Calculated properties

With DD-r²SCAN, we obtain for S on O's site next to Si on Hf's site in monoclinic HfO2 (space group P21/c) (in its lowest form at each charge) (remark: not checked against measurements) a V_rel (q = 0) of 9.6 Å³, a slope of the defect formation energy versus biaxial strain in the (001) plane (tensile positive) for charge state 0 of 21 meV/% and a strain derivative of the defect formation energy under uniaxial tension along [100], charge state 0 of -42 meV/%.
Calculations on Sn on Ga's site next to Zn on Ga's site in β-Ga2O3 (space group C2/m) (charge +1, spin 1/2, on the Ga site with 4 O at a mean 1.84 Å and the Ga site with 6 O at a mean 2.00 Å, about Cs symmetry, nucleus: Ga with 6 O at 1.88 to 2.10 Å, 4.36 Å from the atom with the most spin, mean of 2 alike) with DFT-HSE06 yield a spin density integrated over the atom's Voronoi cell of 0.000 electrons.
With r²SCAN+rVV10, we obtain for the etch step (*N)(*O)2Si(OH) + H2O(g) + H2O(g) → (*N)(*O)Si(OH)2 + *OH + H2O(g) (H2O breaking the Si-O back bond, with a second H2O as the proton's relay) on amorphous Si2N2O with NH2, OH and NH surface densities of 1.7, 3.4 and 3.4 nm⁻², respectively (at the Si that starts bonded to O at 1.62, O at 1.63, O at 1.63 and N at 1.71 Å, whose 1.63 Å bond breaks, 1.18 nm² cell) (remark: this method missed its lab check on barriers; a better way to the gas may need less; its edge-sharing tetrahedra may be unusually reactive; one patch of a glass that a learned potential made; one site of one small amorphous model; the surface is metastable, as it has a lower form) an overall barrier height (greatest energy of any state above any preceding one, desorption steps included) of 1.63 eV.
Calculations on an O atom (neighbours Ga at 1.78 Å (which has 4 O), Ga at 1.83 Å (4 O), Zn at 2.05 Å (4 O); 2.4 Å from the defect) at interstitial H (charge -1; as H on metal; nearest metals Zn at 1.7 Å, Zn at 1.7 Å, Ga at 2.6 Å, Ga at 3.0 Å and Zn at 3.6 Å) in amorphous mixed oxide of indium, gallium and zinc in the atomic proportions 1:3:2 with DFT-r2SCAN (remark: not checked against measurements; a learned potential made the glass; usually not the lowest form at this charge; without the cell's charged background, about 0.2 eV higher per unit of positive charge; with the core hole its sign may differ) yield an O 1s binding energy shift in the initial-state approximation, relative to the O mean in the pristine film of 0.21 eV and an initial-state O 1s core-level binding energy shift relative to the same atom in the defect-free structure of -0.64 eV.
With binary-encounter-Bethe (BEB) theory on G0W0 levels//ωB97X-D3(BJ), we obtain for gaseous Zn(CH2tBu)Cl (name: chloro(neopentyl)zinc) (remark: not checked against measurements) an electron energy at the peak of the ionisation cross section of 76 eV.
Calculations on gaseous Ti(NEtMe)2 (name: bis(ethylmethylamido)titanium) with G0W0@ωB97X-D3(BJ)//ωB97X-D3(BJ) (remark: not checked against measurements) yield a vertical ionization energy from occupied level 13 (counted from the HOMO, degenerate levels as one) of 14.5 eV, a vertical ionization energy from occupied level 14 (counted from the HOMO, degenerate levels as one) of 15.0 eV, a vertical ionization energy from occupied level 15 (counted from the HOMO, degenerate levels as one) of 15.4 eV, a vertical ionization energy from occupied level 16 (counted from the HOMO, degenerate levels as one) of 15.5 eV, a vertical ionization energy from occupied level 17 (counted from the HOMO, degenerate levels as one) of 16.0 eV and a vertical ionization energy from occupied level 18 (counted from the HOMO, degenerate levels as one) of 19.0 eV.
With DFT-PBEsol, we obtain for the band of the skeletal bend at CH bonded to two C and Ru (mixed with the bend of CH bonded to two C and Ru; the 2nd highest in wavenumber of 4 such; one mode per cell) at the reacting site after the step RuCp2 → C10H9Ru* + H* (RuCp2 dissociates at a C-H bond of a ring) on bare Ru(0001) surface (1.0 nm² cell) (remark: such values missed their lab check in r2SCAN+rVV10; the product may have lower forms) a harmonic wavenumber of 774 cm⁻¹.
Calculations on Y on Al's site next to Zr on Al's site in wurtzite AlN (space group P63mc) (charge -1, spin 1, about Cs symmetry, nucleus: Al with 4 N at 1.86 to 1.89 Å, 2.91 Å from the atom with the most spin, mean of 2 alike) with PBEsol on HSE06 geometries (remark: sensitive to the k-mesh; the sign means little, as η is near 1) yield a ²⁷Al quadrupolar coupling constant of -3.29 MHz.
Calculations on a C atom (in C4H10AlO; bonded to 3 H and C; one of 2 alike) of the adsorbed product of the step AlMe2(OiPr) → AlMe(OiPr)* + Me* on pristine wurtzite ZnO(10-10) (coverage 0.75 per nm²) with HSE06 ΔSCF on r²SCAN+rVV10 geometries (remark: its lab check passed, but had no case like this; the product may have lower forms) yield a binding energy E_b of the carbon 1s level with respect to the vacuum level of the surface without adsorbates (calibrated to one measured line) of 289.76 eV.
Calculations on the gas-phase ion-pair formation e⁻ + CoCp(CO)(py) → CoCp(py)⁻ + CO⁺ + e⁻ (py: pyridine) with r²SCAN-D4//ωB97X-D3(BJ) (remark: not checked against measurements; the double hybrid and the other functionals disagree; a ground state's spin is unsure) yield a 0 K thermochemical threshold energy of 14.62 eV.
With DFT-r2SCAN, we obtain for a Zn atom (bonded to 4 O; 2.98 Å from the defect) at an O vacancy holding two H (charge 0; as two H on metals; the missing O was bonded to 3 In and 1 Zn; nearest metals In at 2.1 Å, In at 2.1 Å, Zn at 2.3 Å, In at 2.5 Å and Zn at 2.9 Å) in amorphous mixed oxide of indium, gallium and zinc in the atomic proportions 3:1:1 (remark: not checked against measurements; a learned potential made the glass; with the core hole its sign may differ) a Zn 1s binding energy shift in the initial-state approximation, relative to the Zn mean in the pristine film of 0.16 eV and an initial-state Zn 1s core-level binding energy shift relative to the same atom in the defect-free structure of 0.15 eV.
Calculations on a Zn atom (with a share of the trapped electrons; neighbours O at 1.97, 2.05 and 2.08 Å; nearest metal Ga at 2.48 Å; 2.02 Å from the defect) at an O vacancy (charge 0; the missing O was bonded to 2 Ga and 2 Zn; nearest metals Ga at 1.3 Å, Zn at 1.8 Å, Zn at 2.0 Å, Ga at 2.4 Å and Ga at 3.2 Å) in amorphous mixed oxide of indium, gallium and zinc in the atomic proportions 1:2:1 with DFT-r2SCAN (remark: a learned potential made the glass; includes a lasting rearrangement of the glass) yield a change in s-orbital occupation in the atomic sphere relative to the same atom in the defect-free structure of 0.06.
Calculations on the band of the Zr-Cl stretch of Cl bonded to Zr (one mode per cell) at the reacting site after the step Hf-O-H* + ZrCl4 → Hf-O-ZrCl3* + HCl (earlier: HfCl4 binds at O-H and loses Cl as HCl, then H2O replaces the grafted group's Cl with OH, releasing HCl (three times)) on α-cristobalite SiO2(101) with a single-silanol density of 4.9 nm⁻² (1.6 nm² cell) with DFT-PBEsol (remark: such values missed their lab check in r2SCAN+rVV10; the product may have lower forms; less sure, as it couples to atoms that were held) yield a harmonic wavenumber of 300 cm⁻¹.
Calculations on Cu on Mg's site in MgZnSe2 (space group P-4m2) (an ordered alloy) with DD-RSH-CAM (remark: this method missed its lab check on levels) yield a free-to-bound emission linewidth at room temperature (hole capture in charge state -1) of 0.28 eV.
Calculations on Mn on Ga's site next to S on N's site in wurtzite GaN (space group P63mc) (charge 0, Cs symmetry, local vibrational mode: the highest of 3, in a phonon gap) with HSE06 at r²SCAN's lattice (remark: its lab check passed, but had no case like this) yield a harmonic wavenumber of 412 cm⁻¹.
With DFT-r2SCAN, we obtain for a free-standing 0.48 nm diameter [10-10] nanowire of Cu2Al3 (space group P-3m1) (9 atoms per repeat, as Al5Cu4) (remark: partly reconstructed from the ideal cut) an average bond length change upon relaxation from the ideal cut of -1.0 % and a maximum internuclear distance across the wire of 3.4 Å.
Calculations on monoclinic ZrO2:(N,Cl) (P21/c, N on 1.56% and Cl on 1.56% of anion sites) (stress-free, Zr32O62NCl cell) with DFT-PBEsol yield a direction-averaged clamped-strain static permittivity of 21.1, a lowest principal static κ at fixed strain of 17.4, a median principal value of the static relative permittivity tensor, constant strain of 22.2 and an ε_max^S (static, largest principal value) of 23.9.
With DFT-HSE06, we obtain for near-interfacial C-site Si in the SiO2/4H-SiC(1-100) system (0.2 Å into the amorphous SiO2 from interface 2, at a site bonded to 1 O + 3 Si) (remark: one site in one model; its depth differs with its charge; this method missed its lab check) a Franck–Condon level for +1 → 0 above the valence band top of 4H-SiC of 1.14 eV, a structural relaxation energy after vertical charging, q = +1 to q = 0 of 0.56 eV, a Franck–Condon level for 0 → +1 above the valence band top of 4H-SiC of 0.09 eV, a structural relaxation energy after vertical charging, q = 0 to q = +1 of 0.50 eV and a mass-weighted displacement ΔQ between charge states +1 and 0 of 1.2 amu^½ Å.
Calculations on C on Si's site next to Hf on Si's site in β-Si3N4 (space group P63/m) (charge +1, spin 1/2, about C1 symmetry, nucleus: N with 3 Si at 1.74 to 1.75 Å, 2.89 Å from the atom with the most spin) with r²SCAN on HSE06 geometries yield a ¹⁴N quadrupole coupling constant e²qQ/h of -1.87 MHz and a spin density integrated over the atom's Voronoi cell of 0.053 electrons.
With r²SCAN molecular dynamics, we obtain for a primary O recoil in IGZO (InGaZnO4) (layered, Ga/Zn-ordered structure, axes b < a < c, bonded to 2 Ga and 2 Zn, 182-atom cell at 0 K, kicked along [0.73 1 0.09], 38° from pointing at a bonded neighbour, on a line that passes 0.5 Å from the O atom 3.2 Å ahead, one trajectory after a recoil of 15.7 eV) (remark: may be off, as a trajectory didn't conserve energy well) a kinetic energy of the primary knock-on atom at 28.78 fs of 1.17 eV, a kinetic energy of the primary knock-on atom at 42.28 fs of 0.51 eV, a kinetic energy of the primary knock-on atom at 63.67 fs of 0.66 eV, a kinetic energy of the primary knock-on atom at 95.78 fs of 0.36 eV, a kinetic energy of the primary knock-on atom at 140.77 fs of 0.05 eV and a kinetic energy of the primary knock-on atom at 208.27 fs of 0.14 eV.
Calculations on a single Ag adatom at an A step (with a square microfacet) of Hf(0001) with r²SCAN+rVV10 (remark: this method missed its lab check on metal adatoms; the program warned about an electronic state; the slab's magnetism may be an artefact) yield an E_ads(step foot) relative to the gas-phase atom (negative = exothermic) of -3.810 eV.
With rev-vdW-DF2, we obtain for CF3C(O)CHC(CF)O adsorbed on Al/Cu-terminated θ-CuAl2(101) (remark: this method missed its lab check) a formation energy w.r.t. H2O(g) + CH4(g) + HF(g) + H2(g) of 7.18 eV.
With r²SCAN+rVV10, we obtain for a gain peak (mostly the Si-H stretch of SiH2 bonded to C and Si) in the infrared difference spectrum (after less before, reacting groups only, field normal to the surface, 20 cm-1 line width) of the step SiH3CH3(g) → SiH2CH3* + H* (at the two atoms of one dimer (bare Si and bare Si)) on clean Si0.25Ge0.75(001)-2×1 (2.5 nm² cell) (remark: not checked against measurements; the product may have lower forms) an IR intensity gained per cell (single-line equivalent at equal height) of 24 km/mol.
Calculations on the elementary step *NH → *H + *N on the Al-terminated (100) surface of NiAl with rev-vdW-DF2 yield a N-H separation at the saddle point for the dissociating bond of 1.42 Å, a ν_imag of the transition state (magnitude, slab frozen) of 1582 cm⁻¹, a Q_ads^TS (Bader, net) of -2.18 e and a ZPE correction to E_a,fwd of -0.20 eV.
With HSE06 (relaxed in HSE06), we obtain for interstitial O in amorphous In-Ga oxide (In:Ga = 1:1) (mean over sites) (remark: a learned potential made the glass; not checked against measurements; it may sooner change its charge at most sites; a lower hop is often missed) a lowest single-hop barrier (charge 0, the O-O bond passes to another pair of O) of 1.24 eV.
Calculations on the ligand transfer F* + Al(C2H5)3 → C2H5* + AlF(C2H5)2, which hands C2H5 to a top Sc atom (originally bonded to 5 F) on ScF3(100) at its fivefold site (1.62 nm² cell) with r²SCAN+rVV10 (remark: not checked against measurements; the product has a lower form) yield a reaction energy at infinite separation of both reactants and products of 1.15 eV and a desorption energy of the gaseous reaction product of 2.28 eV.
With DFT-HSE06, we obtain for P_Mo point defect in suspended monolayer 2H-MoS2 a stable defect charge q (E_F = midgap) of 0.00 e, a maximum stable defect charge q_max of 1 e and a smallest stable q (signed) of -1 e.
Calculations on a Zn atom (bonded to 4 O at 1.85 to 2.00 Å) in amorphous In-Zn oxide (In:Zn = 5:1) (defect-free, quenched sample 4) with HSE06 on r²SCAN geometries (remark: such values missed their lab check; a learned potential made the glass) yield a ⁶⁷Zn quadrupole coupling constant (C_Q) of 24.6 MHz.
Calculations on a regular Si-Si bond with added H (charge -1; 0.3 Å into the amorphous SiO2 from the interface; nearest its centre are Si at 1.4 Å, Si at 1.8 Å and O at 1.9 Å) in a stack of SiO2/Si(001) with PBEsol on HSE06 geometries (remark: atoms' shifts narrowly missed their lab check; one small model of the interface; the passivant doesn't stay bonded at the defect) yield a defect-induced initial-state ΔE_B(O 1s) for one atom at a distance of 4.9 Å from the defect center of -0.25 eV.
With r²SCAN+rVV10, we obtain for a short-circuited WSi2(001)/HfO2(001)/WSi2(001) capacitor with a ferroelectric Pca2_1 film and Si-terminated electrodes (8 cation planes thick, tetragonal WSi2 strained to fit the film, abrupt single-domain model, polarization counted from cubic fluorite, polarized from bottom to top, with one O moved from the film's outermost layer into the electrode at the bottom interface, one per 52 Å², neutral cell) (remark: this method missed its lab check) a reaction energy for oxygen transfer from the film into the electrode of 4.00 eV.
Calculations on a Ge substitutional on Al in alpha-alumina (space group R-3c, no. 167) (net spin 0 μB at charge -1 and 1 μB at charge -2) with DFT-r2SCAN (remark: one charge is never the lowest (negative U); such energies were too low in their lab check) yield a vertical optical transition energy for electron ionization at q = -2 of 1.97 eV and an E_em for hole capture at q = -2 (vertical, if radiative) of 5.18 eV.
With DFT-r2SCAN, we obtain for the O-C pair (O_P–C_P) in zinc-blende indium phosphide (space group F-43m, no. 216) (charge 0, Cs symmetry, atom: the defect's O, with 3 In as neighbours) (remark: the structure may be metastable in r2SCAN) a highest local vibrational mode (LVM) frequency with only this atom allowed to move of 379 cm⁻¹, a ν̃_E (intermediate-stiffness axis, all other atoms fixed) of 375 cm⁻¹ and a lowest vibrational wavenumber from the single-atom partial Hessian (all other atoms frozen) of 216 cm⁻¹.